{"compound": "ZrSi3O8", "space_group": "Fmm2", "system": "-1% uniaxial strain along [001]", "method": "GGA-PBE", "longest O bond length in the first coordination shell [angstrom]": 1.634, "mean transverse strain ε_trans [%]": 0.344}
{"compound": "LiInOTe", "space_group": "Pmm2", "system": "-0.8% biaxial strain in the (001) plane", "method": "DFT-LDA", "longest O bond length in the first coordination shell [angstrom]": 2.111}
{"compound": "NbO8Ta2V", "space_group": "Cmm2, No. 35", "method": "GGA-PBEsol", "longest O bond length in the first coordination shell [angstrom]": 2.107}
{"compound": "AgFeO2", "space_group": "Cmcm, No. 63", "method": "GGA-PBE", "longest O bond length in the first coordination shell [angstrom]": 2.103}
{"compound": "LiO8S2Y", "space_group": "Amm2, No. 38", "system": "at 15 GPa", "method": "DFT-LDA", "longest O bond length in the first coordination shell [angstrom]": 1.480, "dilatation ΔV/V [%]": -12.23}
{"compound": "orthorhombic perovskite HfO3Sr", "space_group": "Pnma, No. 62", "system": "+3.6% biaxial strain in the (001) plane", "method": "GGA-PBEsol", "longest O bond length in the first coordination shell [angstrom]": 2.135, "εzz (z normal to the (001) plane) [%]": -2.801}
{"compound": "LaTiNO2", "space_group": "Pmma", "method": "r2SCAN meta-GGA", "longest O bond length in the first coordination shell [angstrom]": 2.086}
{"compound": "O2SnZn", "space_group": "Pm, No. 6", "system": "at 2 GPa", "method": "rev-vdW-DF2", "longest O bond length in the first coordination shell [angstrom]": 2.131, "dilatation ΔV/V [%]": -11.12}
{"compound": "CoFeLa2O6", "space_group": "P-1, No. 2", "method": "GGA-PBEsol", "longest O bond length in the first coordination shell [angstrom]": 1.966}
{"compound": "O5STi", "space_group": "Pnma, No. 62", "system": "-2% uniaxial strain along [010]", "method": "GGA-PBEsol", "longest O bond length in the first coordination shell [angstrom]": 1.782, "mean transverse strain ε_trans [%]": 0.532}
{"compound": "O3Rb2Te", "space_group": "C2/m, No. 12", "system": "+2% biaxial strain in the (010) plane", "method": "GGA-PBEsol", "longest O bond length in the first coordination shell [angstrom]": 1.874, "εzz (z normal to the (010) plane) [%]": -1.231}
{"compound": "Na4O5Te", "space_group": "P-1, No. 2", "system": "at 8 GPa", "method": "GGA-PBE", "longest O bond length in the first coordination shell [angstrom]": 2.089, "dilatation ΔV/V [%]": -10.29}
{"compound": "AgCuO4", "space_group": "Imma", "system": "+1% uniaxial strain along [010]", "method": "GGA-PBE", "longest O bond length in the first coordination shell [angstrom]": 2.077, "mean transverse strain ε_trans [%]": -0.208}
{"compound": "Ce3O8Zr", "space_group": "C2/m, No. 12", "system": "+1.5% biaxial strain in the (100) plane", "method": "GGA-PBEsol", "longest O bond length in the first coordination shell [angstrom]": 2.765, "εzz (z normal to the (100) plane) [%]": -1.655}
{"compound": "Hf3O8W", "space_group": "Pmmm, No. 47", "method": "GGA-PBEsol", "longest O bond length in the first coordination shell [angstrom]": 2.595}
{"compound": "Ge2O8SiSn", "space_group": "Cmm2, No. 35", "system": "+2% biaxial strain in the (001) plane", "method": "GGA-PBE", "longest O bond length in the first coordination shell [angstrom]": 2.316, "εzz (z normal to the (001) plane) [%]": -1.120}